Simulation summary

Task: estimate the PET-OMat-S (machine-learned potential) result for a neutral vacant tin site in Ni8Sn2Sb (Immm) (33-atom cell, from the pure elements).
Answer: E_f 3.14 eV

Task: estimate the r²SCAN+rVV10 result for ScIn2N3 (Cc).
Answer: computed largest gap near EF 1.621 eV and computed energy of the lowest unoccupied state relative to the highest occupied state 1.621 eV

Q: What does PET-OMat-S (machine-learned potential) give for a potassium-for-barium substitution in BaPbSn2O6 (Pmm2) (1 in 4)?
A: The substitution energy is 3.77 eV.

Q: What does HSE give for the (001) surface of Ag4Cu (C2/c) (4.6 Å film) (remark: doubtful)?
A: The electron work function is 4.51 eV.

Task: estimate the vdW-DF3-opt1 result for the (100) surface of In2Ga3As2Sb3 (Imm2) (8.6 Å film) (remark: doubtful: it includes the strain energy of another functional's geometry).
Answer: surface energy γ 0.59 J m-2

Task: estimate the SCAN result for PdRh2Se4 (I4_1/amd).
Answer: density of electronic states g(E) within roughly 0.4 eV on either side of the Fermi level 0.498 states/eV per atom

Task: estimate the HSE06+D3(BJ) result for W2ReS3Se3 (Cm) (remark: doubtful: it includes the strain energy of another functional's geometry).
Answer: E_f -0.62 eV atom⁻¹

Q: What does HSE give for the Ir8Co (100) surface (I4/mmm) (8.0 Å film)?
A: The density of electronic states g(E) within roughly 0.2 eV on either side of the Fermi level is 0.721 states/eV per atom, the spin polarization near EF is 12.61 % and the maximum local spin moment is 2.313 μ_B.

Q: What does GAM give for the VNi2Ga (110) surface (P4/mmm) (5.6 Å film) (remark: doubtful: it includes the strain energy of another functional's geometry)?
A: The surface energy γ is 2.09 J m-2.

Q: What does GGA-PBEsol give for Fe12PdPt3 (Im-3m)?
A: The compression modulus is 187 GPa.

Task: estimate the r²SCAN result for a lithium-for-copper substitution in gamma-TiCu (P4/nmm) (1 in 16).
Answer: density of electronic states g(E) within roughly 0.4 eV on either side of the Fermi level 0.569 states/eV per atom

Q: What does HSE03 give for an antimony-for-phosphorus substitution in Be2PN3 (Cmc2_1) (1 in 6)?
A: The computed largest gap near EF is 5.324 eV and the computed energy of the lowest unoccupied state relative to the highest occupied state is 5.324 eV.